DFT results

Formula, Space group, Method, Result
triclinic niobium oxide dibromide, P-1, r2SCAN with spin-orbit coupling, r2SCAN spin splitting at the valence band maximum 0.000 meV; Rashba parameter at the VBM (r2SCAN) 0.00 eV Å; CB-edge spin splitting Δc from r2SCAN 0.000 meV; r2SCAN Rashba coefficient αR at the CBM 0.00 eV Å; valley splitting Δv of the valence band edge at the r²SCAN level 0.000 meV
Ra3SnS4, R3m, r2SCAN with spin-orbit coupling, r2SCAN spin splitting at the valence band maximum 12 meV; Rashba parameter at the VBM (r2SCAN) 0.28 eV Å; proportion of spin along one axis at the top of the valence band (r2SCAN meta-GGA) 50 %; r²SCAN-calculated overall uniaxial share of spin polarisation at the valence band edge 50 %; CB-edge spin splitting Δc from r2SCAN 7 meV
rhombohedral ordered Ga0.5Al0.5Se, R3m, r2SCAN with spin-orbit coupling, r2SCAN spin splitting at the valence band maximum 0.000 meV; Rashba parameter at the VBM (r2SCAN) 0.01 eV Å; CB-edge spin splitting Δc from r2SCAN 0.000 meV; r2SCAN Rashba coefficient αR at the CBM 0.06 eV Å; fraction of the CBM spin texture along a single axis (r2SCAN) 88 %
triclinic TaI3F6, P1, r2SCAN with spin-orbit coupling, r2SCAN spin splitting at the valence band maximum 99 meV; Rashba parameter at the VBM (r2SCAN) 0.38 eV Å; proportion of spin along one axis at the top of the valence band (r2SCAN meta-GGA) 98 %; r²SCAN-calculated overall uniaxial share of spin polarisation at the valence band edge 97 %; CB-edge spin splitting Δc from r2SCAN 29 meV